{"formula": "amorphous HfO₂ surface with an OH density of 6.7 nm⁻²", "case": "HfCl4 adsorbed on a full inhibitor layer of trimethoxy(propyl)silane (bound by Si(nPr)(OMe)3 + H* → SiC5H13O2* + CH4O; 2.5 per nm²), less one molecule per cell,, A = 1.19 nm² per cell", "xc": "transition-state theory on optB88-vdW//r²SCAN+rVV10", "remark": "not checked against measurements; one patch of a glass that a learned potential made; with estimated vibrations", "Arrhenius activation energy of molecular desorption (250 °C) [eV]": 1.80, "log10 of the rate constant of molecular desorption in s⁻¹ (150 °C)": -3.4, "log10 of the rate constant of molecular desorption in s⁻¹ (250 °C)": 0.7, "log10 of the rate constant of molecular desorption in s⁻¹ (350 °C)": 3.5}
{"formula": "Zr(NEtMe)4 adsorbed on amorphous Si3N4 with 4.3 NH2 and 4.3 NH per nm²", "case": "adsorbed without dissociation, 0.43/nm²", "xc": "HSE06-D3//r²SCAN+rVV10", "remark": "not checked against measurements; one small patch, and a learned potential made the glass; the surface is metastable, as it has a lower form; a bond of the surface opens", "adsorption energy (negative if bound) [eV]": -1.78}
{"formula": "gas-phase dissociation ClNO⁺ (in loosely held pieces) → NCl⁺ + O", "xc": "ωB97M-V//ωB97X-D3(BJ)", "remark": "not checked against measurements", "dissociation energy at 0 K [eV]": 5.55}
{"formula": "beta-Ga₂O₃", "case": "Cᵢ, charge +3, spin 1/2, about Cs symmetry, nucleus: Ga with 4 O at 1.79 to 1.96 Å, 2.68 Å from the atom with the most spin", "xc": "HSE06", "remark": "this charge is never the stable one", "quadrupole coupling eQVzz/h of ⁶⁹Ga [MHz]": 44.5, "field-gradient asymmetry η": 0.65, "net spin on the atom (in its Voronoi cell) [electrons]": 0.017, "net s spin on the atom (in its PAW sphere) [electrons]": 0.008, "net p spin on the atom (in its PAW sphere) [electrons]": 0.009, "net d spin on the atom (in its PAW sphere) [electrons]": 0.003}
{"formula": "CH₃NC(CH₃)NC* → CH₂NC(CH₃)NC* + H* on Co/Si-terminated CoSi(100)", "xc": "harmonic transition-state theory on r²SCAN+rVV10//rev-vdW-DF2", "remark": "the same calculation in rev-vdW-DF2 missed its lab check on barriers; the slab's lower magnetic state isn't used", "log10 of the forward rate constant in s⁻¹ (200 °C)": 6.6, "log10 of the forward rate constant in s⁻¹ (300 °C)": 7.6, "log10 of the forward rate constant in s⁻¹ (400 °C)": 8.2, "log10 of the backward rate constant in s⁻¹ (300 °C, per site at unit coverages)": 9.5}
{"formula": "formation of the Br⁺ fragment ion from gaseous WOBr⁺ by neutral loss of WO", "xc": "ωB97M-V//ωB97X-D3(BJ)", "remark": "not checked against measurements; a ground state's spin is unsure", "dissociation energy at 0 K [eV]": 6.99}
{"formula": "the aqueous cleavage of the Ge-H bond of Ge(GeH3)2(OH)-H (a cluster model of germanium) by water", "case": "3 further explicit waters, in pure water, direct path with no adduct", "xc": "LC-ωPBE-D3(BJ)/SMD//B3LYP-D4", "remark": "this method missed its lab check", "Gibbs energy of the reactant complex relative to the separated reactants (25 °C) [kJ/mol]": 11.1, "Gibbs energy of the transition state relative to the separated reactants (Ge-O forms, Ge-H breaks and 3 H transfers, 25 °C) [kJ/mol]": 160.7, "Gibbs energy of the product complex relative to the separated reactants (25 °C) [kJ/mol]": -2.1}
{"formula": "NH₂_ad → NH_ad + H_ad on δ-Ni₂Si (100) (Ni-terminated, axes b < a < c)", "xc": "harmonic transition-state theory on rev-vdW-DF2", "remark": "this method missed its lab check on barriers", "log10 of the forward rate constant in s⁻¹ (200 °C)": -1.6, "log10 of the forward rate constant in s⁻¹ (300 °C)": 1.0, "log10 of the forward rate constant in s⁻¹ (400 °C)": 2.8, "log10 of the backward rate constant in s⁻¹ (300 °C, per site at unit coverages)": 5.1}
{"formula": "zinc-blende Ge₀.₅Si₀.₅", "sg": "F4̄3m", "case": "Be(Ge), Δμi = 0 for all elements, relative to the elemental phases", "xc": "r²SCAN with HSE06 band edges", "remark": "not checked against measurements", "formation energy with Fermi level in mid gap [eV]": 1.40, "most stable charge with Fermi level in mid gap [e]": -2}
{"formula": "a 4-atom Cu cluster on Ru(0001), with a quarter layer of O in hcp hollows (2×2)", "case": "lowest form found, unreacted with the surface", "xc": "PBEsol", "remark": "the same calculation in r2SCAN+rVV10 missed its lab check; rests on an intact structure that is metastable against reacting with the surface", "binding energy per atom against isolated adatoms (positive if bound) [eV]": 0.33, "energy to detach one atom as an isolated adatom [eV]": 0.46, "energy per atom relative to the bulk metal [eV]": 0.59, "binding energy per atom against free atoms (positive if bound) [eV]": 3.49, "energy to split into adsorbed clusters of 2 and 2 atoms [eV]": 0.80}
{"formula": "a-SiC:H with 42 at.% H (modeled as Si₄₀C₄₄H₆₀)", "case": "reaction Si-CH3 + HCl → Si-Cl + CH4 of one molecule with one Si-CH3 bond, at one 1.89 Å bond picked as typical, with the attacked Si bonded to 3 C and 1 Si, and the leaving C to 3 H and 1 Si at angles of 107°, 107° and 119° to the bond, in the product", "xc": "r²SCAN+rVV10", "remark": "the glass is a bond-switching model", "Bader charge of the attacked Si [e]": 1.94, "Bader charge of the molecule's Cl [e]": -0.78}
{"formula": "second intermediate in the NH₃-assisted hydrolysis of the Si–N bond of Si(OH)₃-NHSiH₃ (silicon nitride cluster model) in aqueous solution", "case": "3 further explicit waters, etchant at 1 mol/L, associative path; at this point: adduct", "xc": "ωB97M-V/SMD//B3LYP-D4", "Si-N Wiberg bond order (bond to the leaving group)": 0.73, "intrinsic atomic orbital charge on the central Si [e]": 1.81, "intrinsic atomic orbital charge on the leaving N [e]": -1.19}
{"formula": "gaseous TiCl2(NMe2)", "case": "name: dichloro(dimethylamido)titanium", "xc": "binary-encounter-Bethe (BEB) theory on Hartree-Fock orbitals with an ωB97M-V threshold", "remark": "not checked against measurements; its ionization threshold is unsure; Hartree-Fock's electronic state may differ from DFT's", "total electron-impact ionization cross section at 50 eV [Å²]": 15.6, "total electron-impact ionization cross section at 70 eV [Å²]": 16.6, "total electron-impact ionization cross section at 100 eV [Å²]": 16.2, "total electron-impact ionization cross section at 200 eV [Å²]": 12.9, "total electron-impact ionization cross section at 500 eV [Å²]": 7.62, "total electron-impact ionization cross section at 1000 eV [Å²]": 4.63}
{"formula": "SiMe3(OH) adsorbed on bare Si(100), with buckled dimers (p(2×2))", "case": "adsorbed without dissociation, 0.85/nm²", "xc": "rev-vdW-DF2//r²SCAN+rVV10", "remark": "the same calculation in r2SCAN+rVV10 missed its lab check; at best metastable, as a reacted form is lower in r2SCAN+rVV10", "adsorption energy (negative if bound) [eV]": -1.25}
{"formula": "cubic BN", "case": "B(N), most stable geometry for each charge state", "xc": "r2SCAN", "remark": "the spin is unsure; not checked against measurements", "lowest principal value of the elastic dipole (positive if it expands the crystal) (charge 0) [eV]": 8.2, "middle principal value of the elastic dipole (positive if it expands the crystal) (charge 0) [eV]": 9.2, "highest principal value of the elastic dipole (positive if it expands the crystal) (charge 0) [eV]": 16.0}
{"formula": "polar Pca2₁ ZrO₂ with cation-site fractions of 12.5% Gd and 12.5% Ta", "case": "zero stress, one Zr₂₄Gd₄Ta₄O₆₄ SQS supercell, coherent switching path through the t-phase", "xc": "PBEsol", "remark": "not checked against measurements", "switching barrier [meV per formula unit]": 27.4, "energy of the reversed state relative to the start, with the dopants left in place [meV per formula unit]": -2.4, "spontaneous polarization (half the charge switched along c) [μC/cm²]": 52.7}
{"formula": "bare (010) surface of NiSi (space group Pnma, b < a and b < c)", "case": "C atom (bonded to 3 H and N; one of 2 alike) of intact adsorbed HNMe2, adsorption density 0.89 nm⁻²", "xc": "r²SCAN+rVV10", "remark": "the thin slab distorts; the surface is metastable, as it has a lower form", "bond length C-H [Å]": 1.09, "bond length C-N [Å]": 1.48, "height above the adsorbate-free surface's top heavy atom [Å]": 2.5}
{"formula": "bare (110) face of molybdenum", "case": "MoCl5 adsorbed, A = 1.12 nm² per cell", "xc": "transition-state theory on r²SCAN+rVV10", "remark": "a lower, reacted state exists", "Arrhenius activation energy of molecular desorption (250 °C) [eV]": 6.68, "log10 of the prefactor of molecular desorption in s⁻¹ (250 °C)": 17.7, "log10 of the rate constant of molecular desorption in s⁻¹ (150 °C)": -61.8, "log10 of the rate constant of molecular desorption in s⁻¹ (250 °C)": -46.6, "log10 of the rate constant of molecular desorption in s⁻¹ (350 °C)": -36.3, "log10 of the rate constant of molecular desorption in s⁻¹ (450 °C)": -28.9}
{"formula": "isolated Ti⁰–Ru⁰ atom pair", "case": "lowest state identified, spin-unrestricted SCF", "xc": "scalar-relativistic r²SCAN", "expectation value of S² (0.25 Å apart)": 0.00, "expectation value of S² (0.3 Å apart)": 2.01, "expectation value of S² (0.35 Å apart)": 2.01, "expectation value of S² (0.4 Å apart)": 2.01, "expectation value of S² (0.45 Å apart)": 1.01, "expectation value of S² (0.5 Å apart)": 1.01}
{"formula": "amorphous In-Ga-Zn oxide (In:Ga:Zn = 2:1:2)", "case": "Zn atom (neighbours O at 1.97, 2.01, 2.03 and 2.10 Å; H at 1.83 Å; nearest metal Zn at 2.85 Å; 1.83 Å from the defect) at interstitial H (charge -1; as H on metal; nearest metals Zn at 1.8 Å, In at 1.9 Å, Zn at 2.4 Å, In at 3.3 Å and Zn at 3.4 Å)", "xc": "HSE06 on r²SCAN geometries", "remark": "such values missed their lab check; a learned potential made the glass; usually not the lowest form at this charge", "quadrupole coupling C_Q of ⁶⁷Zn [MHz]": 15.8, "field-gradient asymmetry η": 0.59}
{"formula": "Ge", "sg": "Fd3̄m", "case": "V substituting for Ge at the (111) coherent twin boundary, net charge +1, measured from its energy on the bulk site", "xc": "HSE06 on r²SCAN geometries (VASP)", "remark": "not checked against measurements; the charge may not stay on the guest", "site energy (1.2 Å from the fault's middle, in hexagonal stacking) [eV]": 0.000, "site energy (2.1 Å from the fault's middle, in cubic stacking) [eV]": -0.020}
{"formula": "O-vacancy defect near the interface of an amorphous SiO₂ film on amorphous InGaZnO₄", "case": "0.3 Å into the amorphous SiO2 from interface 1, total charge +2, reaction: H in the O vacancy + H on a nearby anion → the vacancy + H2", "xc": "r2SCAN", "remark": "one path at one site in one model; the H2 is bound to the site; a doubtful saddle; no saddle lies above both ends; only H's modes are counted; not checked against measurements", "zero-point correction to the forward barrier (with hydrogen) [eV]": -0.134, "zero-point correction to the forward barrier (with deuterium) [eV]": -0.095, "zero-point correction to the reverse barrier (with hydrogen) [eV]": 0.000, "zero-point correction to the reverse barrier (with deuterium) [eV]": 0.000, "zero-point correction to the reaction energy (with hydrogen) [eV]": -0.134, "zero-point correction to the reaction energy (with deuterium) [eV]": -0.095}
{"formula": "corundum (Al₂O₃)", "case": "Ca(Al), charge state -1, free-carrier scattering neglected, defect concentration 1 × 10²⁰ cm⁻³", "xc": "HSE06 (partly with r²SCAN force constants) + T-matrix and Boltzmann transport", "remark": "the same calculation in r2SCAN missed its lab check on dopants that give free carriers", "mean phonon-defect scattering rate from the mass change alone (2 THz) [ns⁻¹]": 0.018, "mean phonon-defect scattering rate from the mass change alone (3 THz) [ns⁻¹]": 0.10, "mean phonon-defect scattering rate from the mass change alone (4 THz) [ns⁻¹]": 0.41, "mean phonon-defect scattering rate from the mass change alone (6 THz) [ns⁻¹]": 4.6, "mean phonon-defect scattering rate from the mass change alone (8 THz) [ns⁻¹]": 23, "mean phonon-defect scattering rate from the mass change alone (12 THz) [ns⁻¹]": 16}
{"formula": "α-AlF3(11-20)", "case": "reaction Al* + F* + Hhfac(g) → Al(hfac)* + HF(g) at a top Al atom (originally bonded to 5 F), 1.39 nm² cell", "xc": "rev-vdW-DF2//r²SCAN+rVV10", "remark": "not checked against measurements", "reaction energy of the ligand's uptake [eV]": -1.00}
{"formula": "amorphous SiCN:H dielectric whose H atomic fraction is 39% (represented by Si₃₆N₂₂C₂₈H₅₄)", "case": "reaction Si-C + H2S → Si-SH + H-C of one molecule with one Si-C bond, pre-reaction complex at one 1.92 Å Si–C bond chosen for a low-energy transition state, attacked Si bonded to 2 N and 2 C, leaving C bonded to 1 H and 3 Si at 93°, 102° and 146° to that bond", "xc": "r²SCAN+rVV10", "remark": "the glass is a bond-switching model", "distance from the attacked Si to the leaving C [Å]": 1.93, "distance from the attacked Si to the molecule's S [Å]": 4.38, "distance from the molecule's S to the transferred H [Å]": 1.34, "distance from the leaving C to the transferred H [Å]": 3.53}
{"formula": "dissociation of gas-phase IrF₂⁺ into IrF⁺ and F", "xc": "ωB97M-V//ωB97X-D3(BJ)", "remark": "not checked against measurements", "dissociation energy at 0 K [eV]": 3.56}
{"formula": "gas-phase dissociation SiMeEt → SiEt + CH3", "xc": "CCSD(T)//ωB97X-D3(BJ)", "remark": "not checked against measurements", "bond dissociation energy at 0 K [eV]": 3.14}
{"formula": "dissociation of Si(O)H⁻ into SiO⁻ and H in the gas phase", "xc": "ωB97M-V//ωB97X-D3(BJ)", "remark": "not checked against measurements", "dissociation energy at 0 K [eV]": 2.85}
{"formula": "disordered bcc Mo₀.₅Ta₀.₅ alloy slipped on (110) by half the Burgers vector 1/2[11̄1]", "case": "no segregation", "xc": "RPBE on r²SCAN geometries", "remark": "not checked against measurements", "generalized stacking fault energy [mJ/m²]": 1187}
{"formula": "gaseous CoF2Cl", "case": "name: chlorodifluorocobalt", "xc": "ωB97M-V//ωB97X-D3(BJ)", "Co 3d share of the extra electron's orbital in the relaxed anion [%]": 86, "Cl 3p share of the extra electron's orbital in the relaxed anion [%]": 9, "F 2p share of the extra electron's orbital in the relaxed anion [%]": 5, "root-mean-square radius of the extra electron's orbital in the relaxed anion [Å]": 1.1}
{"formula": "GaN(0001) with co-adsorbed H on surrounding sites", "case": "reaction NH2* + H* → NH3(g) (recombinative desorption) at two neighbouring top atoms (Al-NH2 and Ga-H), three out of four top-layer atoms carry H, 1.05 nm² simulation cell", "xc": "rev-vdW-DF2//r²SCAN+rVV10", "remark": "not checked against measurements", "reaction energy (to the separated products) [eV]": 2.74, "reaction energy (to the adsorbed products, before desorption) [eV]": 0.76, "desorption energy of the gaseous product [eV]": 1.98}
{"formula": "bare (001) face of TiSi₂ in the C54 structure (Strukturbericht notation)", "case": "reaction RuCpEt(CO)2 → C9H9O2Ru* + H* (by C-H scission; RuCpEt(CO)2 = dicarbonyl(cyclopentadienyl)(ethyl)ruthenium), A = 1.57 nm² per cell", "xc": "optB88-vdW//r²SCAN+rVV10", "remark": "not checked against measurements; the product is barely a minimum; the slab has a lower form", "reaction energy (from the separated reactants to the adsorbed products) [eV]": -1.71}